Calculated properties

Calculations on the band of the symmetric W-F stretch of F bonded to W (mixed with the bend of OH bonded to two Hf; one mode per cell) at the reacting site after the step O-H* + WF6 → O-WF5* + HF on hydroxylated monoclinic HfO2(-111) with terminal and bridging OH densities of 2.3 and 2.3 nm⁻² respectively (1.3 nm² surface cell) with GGA-PBEsol (remark: such values missed their lab check in r2SCAN+rVV10; the product may have lower forms) yield a wave number (harmonic) of 700 cm⁻¹.
With r²SCAN ΔSCF, we obtain for the Sb–C complex (Sb_Ge–C_Ge) in Ge (at the measured lattice, charge +1, atom: C with 3 Ge at 2.10 Å and 1 Sb at 2.27 Å, part of the defect) (remark: such values missed their lab check; one k-point can split like atoms by about 0.3 eV) a C 1s binding energy minus that of carbon substituting for germanium in charge state 0 of 0.35 eV, an initial-state contribution to the C 1s core-level shift relative to substitutional C on the Ge site in charge state 0 of 0.40 eV and a C 1s XPS shift due to final-state effects (referenced to carbon substituting for germanium in the 0 charge state) of -0.05 eV.